1. LiIO$_3$ (#173), -0.8% (0001) biaxial strain: M06-2X theoretical smallest direct gap 8.428 eV
2. ZnTe (F-43m), +1.5% biaxial strain in the (111) plane: DSH theoretical smallest direct gap 2.237 eV [experimental value: unstrained ZnTe (sphalerite, F-43m): band gap 2.25 eV (at Γ)]
3. Sn$_7$Si (#160): PBEsol energy of formation 0.06 eV per atom
4. Mg$_3$Cu$_2$In (#123): LDA density of states within about 0.2 eV of the Fermi level 0.295 states/eV per atom
5. SrCaS$_6$ (#81): CAM-B3LYP energy of mixing from SrS3 and CaS3 in the P-421m structure 1.634 meV/atom
6. Bi$_3$SbTe$_4$Br$_4$ (#8): r2SCAN+D3(BJ) volume 35.7 Å³ per atom
7. zinc blende BeS, -3% (001) biaxial strain: r2SCAN density 2.450 g/cm³, mean distance to the nearest neighbour 2.085 Å, shortest distance from Be to its first shell of neighbours 2.085 Å, longest distance from Be to its first shell of neighbours 2.085 Å, strain normal to the (001) plane 2.284 % [experimental value: unstrained BeS (cubic, F-43m): density 2.36 g/cm³ (298 K)]
8. Cs3KAu4 (Pm-3m): PBEsol mean electron mass 0.35 electron masses
9. MnFe$_2$Sn (#225): r2SCAN (remark: not the ground state; doubtful) volume 14.1 Å³ per atom
10. Sr$_2$Pd$_2$Mn$_2$SiGe$_3$ (#5): HSE06 (remark: doubtful) volume 20.0 Å³ per atom
11. Sn5GeSi3C (Cm), at 1.5 GPa: LDA density of states within about 0.2 eV of the Fermi level 0.064 states/eV per atom
12. HfVCN (#31): BEEF-vdW volume 11.0 Å³ per atom